{"formula": "hydrogen adatom layer on the CoSi2(110) surface exposing both cobalt and silicon", "case": "periodic surface cell of 1.21 square nanometres", "xc": "harmonic free energies on optB88-vdW//rev-vdW-DF2", "remark": "not checked against measurements; rough, and ignores reactions", "equilibrium coverage (200 °C, under 10 Pa of H2) [per nm²]": 0.0, "equilibrium coverage (300 °C, under 10 Pa of H2) [per nm²]": 0.0, "equilibrium coverage (400 °C, under 10 Pa of H2) [per nm²]": 0.0}